additional B atom in a-Ta36Si14N50, mean of the supercells, without zero-point correction / PBEsol on rescaled r2SCAN geometries (remark: not checked against measurements; the glass itself settled at a saddle, which makes this unsure; for H in metallic glasses such barriers are mostly above the measured ones; a learned potential made the glass) / activation energy of permeation (per atom, from α-rhombohedral B) 1.98 eV
additional C atom in a-WN, mean of the supercells, without zero-point correction / RPBE on rescaled r2SCAN geometries (remark: not checked against measurements; a lower path may have been missed; a cell of the glass isn't fully settled; the settled glass's own saddles weren't calculated, which makes the barrier unsure; an unconverged hop may be higher; for H in metallic glasses such barriers are mostly above the measured ones; a learned potential made the glass) / activation energy of permeation (per atom, from diamond) 3.21 eV
additional Cl atom in a-Ta75Si25, in one cell, at the highest saddle of the easiest endless path, with nearby atoms Ta 2.33, Ta 2.34, Ta 2.40, Ta 2.41, Ta 2.95 Å away, without zero-point energy / PBEsol on rescaled r2SCAN geometries (remark: not checked against measurements; for H in metallic glasses such barriers are mostly above the measured ones; a learned potential made the glass) / activation energy of permeation (per atom, from Cl2 gas) 2.49 eV
additional C atom in a-MoN, in one cell, at the highest saddle of the easiest endless path, with nearby atoms Mo 1.91, N 1.95, Mo 2.07, Mo 2.22 Å away, without zero-point energy / r²SCAN (remark: not checked against measurements; the glass itself settled at a saddle, which makes this unsure; for H in metallic glasses such barriers are mostly above the measured ones; a learned potential made the glass) / activation energy of permeation (per atom, from diamond) 2.84 eV / activation energy of diffusion 2.94 eV
additional Br atom in a-Ti37Al27C36, in one cell, at the highest saddle of the easiest endless path, with nearby atoms Al 2.35, Ti 2.44, Al 2.60, Ti 2.64, Al 2.69 Å away, without zero-point energy / RPBE on rescaled r2SCAN geometries (remark: not checked against measurements; for H in metallic glasses such barriers are mostly above the measured ones; a learned potential made the glass) / activation energy of permeation (per atom, from Br2 gas) 4.02 eV
additional O atom in a-Ru50Ti50, mean of the supercells, without zero-point correction / r²SCAN (remark: not checked against measurements; for H in metallic glasses such barriers are mostly above the measured ones; a learned potential made the glass) / activation energy of permeation (per atom, from triplet O2 gas) -2.56 eV / activation energy of diffusion 1.88 eV
additional F atom in a-Ru80P20, one cell, migration-limiting saddle on the easiest endless route, neighbours Ru 2.00 Å, Ru 2.12 Å, P 2.16 Å, zero-point energy not included / r²SCAN (remark: not checked against measurements; for H in metallic glasses such barriers are mostly above the measured ones; a learned potential made the glass) / activation energy of permeation (per atom, from F2 gas) 1.11 eV